2H-SnS2 (P-3m1) | DFT-LDA (remark: doubtful: it includes the strain energy of another functional's geometry) | total energy with respect to the Fd-3m structure -6.50 meV/atom
β-silicon nitride | PET-OMAD-S (machine-learned potential) | total energy with respect to the Fd-3m structure -73.16 meV/atom
germanium dioxide (P4_12_12) | PW91 (remark: doubtful: it includes the strain energy of another functional's geometry) | total energy with respect to the Fd-3m structure -138.7 meV/atom